{"formula": "a-InGaZnO4 cooled at a rate of 3 × 10¹² K/s", "case": "O atom (of a hydroxyl; neighbours Ga at 1.86 Å (which has 4 O), Zn at 1.95 Å (2 O); H at 0.993 Å; 0.99 Å from the defect) at interstitial H (charge -1; as a hydroxyl; nearest metals Ga at 2.4 Å, Zn at 2.5 Å, Ga at 2.5 Å, Zn at 2.7 Å and Zn at 2.8 Å)", "xc": "r2SCAN meta-GGA", "remark": "not checked against measurements; a learned potential made the glass; it may ionize in a larger cell; metals trap two of the electrons, and in HSE06 such forms are almost never as stable as charge +1; includes a lasting rearrangement of the glass; without the cell's charged background, about 0.2 eV higher per unit of positive charge; with the core hole its sign may differ", "initial-state O 1s binding-energy shift (relative to its element's mean in the defect-free film) [eV]": 0.04, "initial-state O 1s binding-energy shift (relative to the same atom without the defect) [eV]": -0.52}
{"formula": "a-Al2O3 with a surface OH coverage of 7.2 per nm²", "case": "reaction O-H* + MoCl5 → O-MoCl4* + HCl at a full inhibitor layer of hexafluoroacetylacetone (enol) (bound by Hhfac + OH* → C5HO2F6* + H2O; 2.7 per nm²), less one molecule per cell,, 1.11 nm² supercell, gas pressure 10 Pa", "xc": "transition-state theory on r2SCAN+rVV10", "remark": "not checked against measurements; one patch of a glass that a learned potential made; the slab has a lower form; with estimated vibrations", "log10 of the net rate per site in s⁻¹, ignoring competing reactions (250 °C)": 1.2, "log10 of the net rate per site in s⁻¹, ignoring competing reactions (400 °C)": 0.5, "log10 of the net rate per site in s⁻¹, ignoring competing reactions (550 °C)": 0.1}
{"formula": "surface-hydroxylated m-ZrO2(-111) (4.5 OH_br/nm²)", "case": "Zr atom (in C2H7NOZr; bonded to O and N, and to 3 O of the surface) of the adsorbed product of the step (O)2Zr(NMe2)2* + H2O → (O)2Zr(NMe2)(OH)* + HNMe2 (earlier: Zr(NMe2)4 binds at O-H and loses NMe2 as HNMe2, then the grafted group loses NMe2 as HNMe2 to another O-H), adsorbed at a surface density of 0.75 × 10¹⁴ per cm²", "xc": "r2SCAN ΔSCF on r2SCAN+rVV10 geometries", "remark": "its lab check passed, but had no case like this; its calibration, in a metal, may not carry over; the product may have lower forms; less sure for a transition metal in a compound", "core-level Zr 3d5/2 binding energy (from the vacuum level of the adsorbate-free surface, calibrated to one measured line) [eV]": 185.76}
{"formula": "clean Si(001)-2×1", "case": "band of the twist of SiH2 bonded to Cl and Si (one mode per cell) at the reacting site after the step SiH3Cl(g) → SiH2Cl* + H* (at the two atoms of one dimer (bare Si and bare Si)), 2.4 nm² cell", "xc": "DFT (PBEsol)", "remark": "not checked against measurements; the product may have lower forms; rough, from few k-points", "infrared intensity (per cell, summed over both in-plane directions) [km/mol]": 12}
{"formula": "reaction Ru(CH3C(O)CC(CH3)O)(acac)(CO)2* → Ru(acac)(CO)2* + CH3C(O)CC(CH3)O* on Ru/Si-terminated CsCl-type RuSi(110)", "case": "acac: acetylacetonate", "xc": "harmonic transition-state theory on r2SCAN+rVV10//rev-vdW-DF2", "remark": "the same calculation in rev-vdW-DF2 missed its lab check on barriers", "log10 of the forward rate constant in s⁻¹ (200 °C)": 12.0, "log10 of the forward rate constant in s⁻¹ (300 °C)": 12.1, "log10 of the forward rate constant in s⁻¹ (400 °C)": 12.1, "log10 of the backward rate constant in s⁻¹ (300 °C, per site at unit coverages)": 4.9}
{"formula": "fluorine substituting for oxygen in amorphous indium zinc oxide with In:Zn = 1:1", "case": "O site originally coordinated by three Zn (1.93, 1.95, 2.18 Å) and one In (2.05 Å), EF at the CBM, relative to ½F2 and ½O2", "xc": "HISS", "remark": "a learned potential made the glass; not checked against measurements; one site in one model", "formation energy (charge +1) [eV]": -0.94}
{"formula": "cubic Mo", "sg": "Im-3m", "case": "atomic N adsorbate on the (110)-oriented surface, unreconstructed vicinal (5 4 -1) surface, steps along [1-11], terrace width 11.5 Å, one N atom per 8.1 Å of step length", "xc": "RPBE on rescaled PBEsol geometries", "remark": "not checked against measurements", "binding energy to the step (from its best terrace site to its best step site, positive if it gathers at steps) [eV]": -0.12, "change in the step energy per length (on moving the N from the terrace to the step) [meV/Å]": 14, "log10 of the ratio of its best step site's occupancy to its best terrace site's (dilute Boltzmann estimate at 25 °C)": -2.0, "log10 of the ratio of its best step site's occupancy to its best terrace site's (dilute Boltzmann estimate at 200 °C)": -1.2, "log10 of the ratio of its best step site's occupancy to its best terrace site's (dilute Boltzmann estimate at 400 °C)": -0.9}
{"formula": "Ta(N(CH3)2)(NH2) adsorbed on N-terminated ε-TaN(10-11)", "xc": "RPBE//rev-vdW-DF2", "remark": "the same calculation in rev-vdW-DF2 missed its lab check", "formation energy (against Ta(s), CH4(g), NH3(g) and H2(g)) [eV]": 1.02}
{"formula": "amorphous In-Zn oxide (In:Zn = 1:2)", "case": "Zn atom (bonded to 4 O; 2.47 Å from the defect) at interstitial H (charge -1; as a hydroxyl; nearest metals Zn at 2.3 Å, Zn at 2.4 Å, Zn at 2.5 Å, In at 2.8 Å and Zn at 3.0 Å)", "xc": "r2SCAN meta-GGA", "remark": "not checked against measurements; a learned potential made the glass; metals trap two of the electrons, and in HSE06 such forms are almost never as stable as charge +1; without the cell's charged background, about 0.2 eV higher per unit of positive charge; with the core hole its sign may differ", "initial-state Zn 1s binding-energy shift (relative to its element's mean in the defect-free film) [eV]": 0.45, "initial-state Zn 1s binding-energy shift (relative to the same atom without the defect) [eV]": -0.18}
{"formula": "P63mc 4H-SiC with 6.25% N occupancy of the C sublattice (3.0×10²¹ cm⁻³)", "case": "ordered array of neutral impurities on quasi-cubic (k) sites, 4 nearest-neighbor Si, pure host's r2SCAN lattice, local symmetry 3m, spin-orbit coupling neglected", "xc": "TASK on r2SCAN geometries", "remark": "not checked against measurements; another form is close in energy, and other methods may prefer it", "Fermi level above the conduction band edge (undoped host with as many electrons in jellium) [eV]": 0.613}
{"formula": "Al(CH2CHCH2)I adsorbed on CoAl(110) exposing both Al and Co atoms", "xc": "rev-vdW-DF2", "shortest bond from adsorbate Al to surface Co [Å]": 2.21, "shortest bond from adsorbate Al to surface Al [Å]": 2.99, "shortest bond from adsorbate C to surface Co [Å]": 2.07, "shortest bond from adsorbate C to surface Al [Å]": 2.34, "shortest bond from adsorbate H to surface Co [Å]": 1.76, "shortest bond from adsorbate I to surface Co [Å]": 2.72}
{"formula": "substitutional Hf on the Rh site 0.5 Å below the Si-terminated (011) surface of MnP-type RhSi", "case": "lattice parameters b < a < c", "xc": "rev-vdW-DF2", "remark": "this method missed its lab check on pure metals", "substitution energy (Hf taken from solid Hf, Rh returned to solid Rh) [eV]": 1.16, "segregation energy (from the like site 3.3 Å deep, negative if this site is favored) [eV]": 0.07}